According to DFT (PBEsol), AgAu3Hg4Te4I4 (Pm) (remark: doubtful: the cell and its end members may not have kept one structure) has a mixing enthalpy with respect to Pmma AgHgTeI and Pmma AuHgTeI of -6.741 meV per atom.